Pb3S2Se (P4/mmm), neutral Pb monovacancy (next to 6 S), 24-atom cell, chemical potentials of the pure elements
functional: DFT-LDA
remark: doubtful: it includes the strain energy of another functional's geometry
defect formation energy: 2.96 eV